bare TiN(100), reaction C2H5S* → C2H5* + S* at a full inhibitor layer of diethyl disulfide (bound by Et2S2 → 2 C2H5S*; 2.8 per nm²), 1.78 nm² cell / transition-state theory on optB88-vdW//r2SCAN+rVV10 (remark: r2SCAN+rVV10 missed its lab check on layers' densities and losses; a lower path may exist; with estimated vibrations) / log10[k₊ (s⁻¹)] for the forward reaction at 250 °C: -4.4
clean Pt(111) surface, reaction C4H7O* → C3H7* + CO* at a full inhibitor layer of butanal (bound by butanal → C4H7O* + ½ H2; 5.4 per nm²), 1.67 nm² cell / transition-state theory on rev-vdW-DF2//r2SCAN+rVV10 (remark: r2SCAN+rVV10 missed its lab check on layers' densities and losses; the reference surface relaxed to a lower form; with estimated vibrations) / log10[k₊ (s⁻¹)] for the forward reaction at 250 °C: -2.2
clean Ru(0001) surface, reaction C2H5S* → C2H4 + SH* at a full inhibitor layer of diethyl sulfide (bound by Et2S → C2H5S* + C2H5*; 2.5 per nm²), 1.57 nm² cell / transition-state theory on rev-vdW-DF2//r2SCAN+rVV10 (remark: r2SCAN+rVV10 missed its lab check on layers' densities and losses; the reference surface relaxed to a lower form; with estimated vibrations) / log10[k₊ (s⁻¹)] for the forward reaction at 250 °C: 0.5
a-WO₃ with 4.1 OH/nm² (W native oxide model), reaction C4H10O3P* + H* → C4H10 + HO3P* at a full inhibitor layer of butylphosphonic acid (bound by BuPO3H2 + OH* → PC4H10O3* + H2O; 1.4 per nm²), 1.46 nm² cell / transition-state theory on ωB97M-V//r2SCAN+rVV10 (remark: r2SCAN+rVV10 missed its lab check on layers' densities and losses; a lower path may exist; one patch of a glass that a learned potential made; with estimated vibrations) / log10[k₊ (s⁻¹)] for the forward reaction at 250 °C: -14.1
a-HfO₂ with a surface OH coverage of 6.7 per nm², reaction C3H3N2* + H* → imidazole at a full inhibitor layer of imidazole (bound by imidazole + OH* → C3H3N2* + H2O; 3.3 per nm²), 1.19 nm² cell / transition-state theory on rev-vdW-DF2//r2SCAN+rVV10 (remark: r2SCAN+rVV10 missed its lab check on layers' densities and losses; one patch of a glass that a learned potential made) / log10[k₊ (s⁻¹)] for the forward reaction at 250 °C: 12.5
bare Cu(111), reaction C3H7O* → C3H7* + O* at a full inhibitor layer of isopropanol (bound by iPrOH → C3H7O* + ½ H2; 3.4 per nm²), 1.48 nm² cell / transition-state theory on rev-vdW-DF2//r2SCAN+rVV10 (remark: r2SCAN+rVV10 missed its lab check on layers' densities and losses; with estimated vibrations) / log10[k₊ (s⁻¹)] for the forward reaction at 250 °C: -2.6
clean Rh(111) surface, reaction C4H9S* → C4H9* + S* at a full inhibitor layer of butanethiol (bound by BuSH → C4H9S* + ½ H2; 7.0 per nm²), 0.99 nm² cell / transition-state theory on optB88-vdW//r2SCAN+rVV10 (remark: r2SCAN+rVV10 missed its lab check on layers' densities and losses; a lower path may exist; its electronic state is in doubt; r2SCAN+rVV10's magnetism here may be an artefact; with estimated vibrations) / log10[k₊ (s⁻¹)] for the forward reaction at 250 °C: -1.0
distorted cubic TaN(100), bare, reaction C2H3O2* → C2H3O* + O* at a full inhibitor layer of acetic acid (bound by AcOH → C2H3O2* + ½ H2; 5.2 per nm²), 1.54 nm² cell / transition-state theory on rev-vdW-DF2//r2SCAN+rVV10 (remark: r2SCAN+rVV10 missed its lab check on layers' densities and losses; a structure isn't fully relaxed; the ideal slab's distortion is peculiar to this cell; with estimated vibrations) / log10[k₊ (s⁻¹)] for the forward reaction at 250 °C: -6.5